Computed values

DFT (PBE) predicts that Rb3ScI6 (No. 225) (using the K3ScI6 cell parameters) has a mean distance to the nearest neighbour of 3.218 Å and a mean distance from the Rb site to its first shell of neighbours of 4.197 Å. DFT (PBEsol) predicts that Si2GeSn (No. 25) (sheared by +1.5% between the [100] and [001] axes) has a mean distance to the nearest neighbour of 2.444 Å, a shortest distance from Ge to its first shell of neighbours of 2.431 Å and a longest distance from Ge to its first shell of neighbours of 2.603 Å. DFT (PBEsol) gives a free-standing 2D crystal of ZnGeSe2 a mean distance to the nearest neighbour of 2.459 Å, a height between the outermost atoms of 4.520 Å, a lattice constant a of 3.889 Å and a mean distance from the Zn site to its 4 nearest neighbours of 2.397 Å. DFT (PBE) predicts that ZrNbCSi (No. 160) (using the TiNbCSi cell parameters) has a mean distance to the nearest neighbour of 2.296 Å and a mean distance from the Zr site to its 3 nearest neighbours of 2.221 Å.